{"compound": "cubic CoAl₂O₄", "space_group": "Fd-3m", "method": "DFT-HSE06", "magnetic moment [μ_B/atom]": 0.0}